First-principles data

WMo2Ge4Si2 [Fmm2], (1 0 0)-oriented surface, 9.2 Å slab by r²SCAN => specific surface energy 1.96 J/m²